Calculated properties

With PET-OMAD-S (machine-learned potential), we obtain for ordered AlAs0.5P0.25Sb0.25 in Pm, No. 6 a formation energy from the elements of -0.4 eV/atom.
With WC, we obtain for LiCdPtSn in F-43m (remark: doubtful: it includes the strain energy of another functional's geometry) a formation energy from the elements of -0.5 eV/atom.
Calculations on Pt2Li3AgH4 in C2, No. 5 with LDA (remark: doubtful) yield a formation energy from the elements of -0.5 eV/atom.
Calculations on ordered PbGe0.5Si4.5C6 in P3m1, No. 156 with PW91 (remark: doubtful: it includes the strain energy of another functional's geometry) yield a formation energy from the elements of 0.2 eV/atom.